Computed values

[PBEsol] monoclinic Sb4As2S3 in C2/m, monoclinic: average bond length from S to its 5 closest atoms = 2.868 Å
[r2SCAN] monoclinic ordered LaPSe0.875S0.125 in Pm, monoclinic: average bond length from S to its 5 closest atoms = 3.045 Å, average bond length from Se to its 5 closest atoms = 3.039 Å